DFT results

At the r²SCAN-D4/SMD//B3LYP-D4 with no outer waters level, the aqueous conversion of [Rh(C3H2O4)(H2O)4]⁺ (octahedral, singlet, ligand bound by 2 carboxyl O) to [Rh(C3H3O4)(OH)(H2O)4]⁺ (octahedral, singlet, ligand bound by 1 carboxyl O, protonated at carboxyl O) (balanced by liquid water; ligand, in any protonation state: malonate) (remark: not checked against measurements) shows a Gibbs energy change under standard-state conditions at 25 °C of 22.5 kJ/mol. At the DD-PBE0 on HSE06 geometries level, C on O's site next to Ga on In's site in bixbyite In2O3 (space group Ia-3) (charge +3, spin 1/2, on the In site with 6 O at a mean 2.19 Å, about C1 symmetry, nucleus: In with 5 O at 2.09 to 2.20 Å, with the most spin) (remark: probably depends on the cell's size; the isotropic part lacks core polarization) shows an isotropic part of the ¹¹⁵In hyperfine interaction of 797 MHz and a ¹¹⁵In dipolar hyperfine coupling T (A∥ = A_iso + 2T) of 12.7 MHz. According to PBEsol ΔSCF on HSE06 geometries, an O atom (bonded to 3 Zr at 2.04 to 2.48 Å and 1 Hf at 2.07 Å; 0.2 Å from the defect's centre; 2.7 Å into the amorphous Hf0.5Zr0.5O2 from the SiO2/Hf0.5Zr0.5O2 interface nearest the channel's lower face) at an O vacancy (charge +2; 2.8 Å into the amorphous Hf0.5Zr0.5O2 from the SiO2/Hf0.5Zr0.5O2 interface nearest the channel's lower face) in a stack of film of Hf0.5Zr0.5O2 on SiO2-covered Si(001) (remark: atoms' shifts narrowly missed their lab check; one small model of the interface; atoms move off their sites; the defect has rebonded away from its first site; a final state kept from drawing electrons into an empty level; without the defect, a final state kept from drawing electrons into an empty level) has an EB(O 1s, with defect) − EB(O 1s, same atom without defect) of 1.06 eV, a contribution of initial-state effects to the oxygen 1s XPS shift compared with the same atom without the defect of 1.02 eV and a final-state (screening) contribution to the O 1s binding energy shift relative to the same atom in the defect-free structure of 0.04 eV. According to RPBE + harmonic transition-state theory on rescaled rev-vdW-DF2 geometries and vibrations, F diffusion toward the bulk at the Si-terminated NiSi2(111) surface (F coverage 9.8 nm⁻² (5 per cell), least strongly bound atom, lowest-energy adsorption site → lowest-energy subsurface site (depth ≤ 2.58 Å), others stay on the surface) (remark: not checked against measurements; metastable, as a structure with another adatom moved lies lower; a lower minimum on the outer side makes the barrier from there higher; the saddle leads to a state with another adatom moved) has a log10 of the rate coefficient in 1/s at 200 °C of -12.2, a log10 of the rate coefficient in 1/s at 300 °C of -8.0 and a log10 of the rate coefficient in 1/s at 400 °C of -5.0.